{"formula": "H-terminated Si(001)-(2×1) except at the reaction site", "case": "reaction Si3H8(g) → Si2H5* + SiH3* (dissociative adsorption) at the two atoms of one dimer (bare Si and bare Si), 2.36 nm² cell", "xc": "HSE06-D3(BJ)//r²SCAN+rVV10 with a ωB97M-V cluster correction", "remark": "not checked against measurements", "reactant adsorption energy (negative if bound) [eV]": -0.77, "reaction energy from separated reactants to product [eV]": -2.94}
{"formula": "H-terminated Ge(001)-(2×1) except at the reaction site", "case": "reaction AsH3(g) → AsH2* + H* (dissociative adsorption) at the two atoms of one dimer (bare Ge and bare Ge), 2.56 nm² cell", "xc": "HSE06-D3(BJ)//r²SCAN+rVV10", "remark": "not checked against measurements", "reactant adsorption energy (negative if bound) [eV]": -0.90, "reaction energy from separated reactants to product [eV]": -2.02}
{"formula": "α-quartz SiO2(10-10) with 7.6 vicinal silanols per nm²", "case": "etch step (*O)3Si(OH) + HF(g) → (*O)3SiF + H2O(g) (HF replacing OH), 1.31 nm² cell", "xc": "r²SCAN+rVV10", "remark": "not checked against measurements", "E_ads of the reactant (negative if bound) [eV]": -0.68, "reaction energy from separated reactants to separated products [eV]": 0.03, "reaction energy from separated reactants to adsorbed products [eV]": -0.82, "energy required to desorb the volatile reaction product [eV]": 0.85}
{"formula": "otherwise H-covered Si(110)", "case": "reaction AsH3(g) → AsH2* + H* (dissociative adsorption) at two bonded surface atoms (bare Ge and bare Ge), 1.25 nm² cell", "xc": "rev-vdW-DF2//r²SCAN+rVV10", "remark": "not checked against measurements", "reactant adsorption energy (negative if bound) [eV]": -0.54, "reaction energy from separated reactants to product [eV]": -1.58}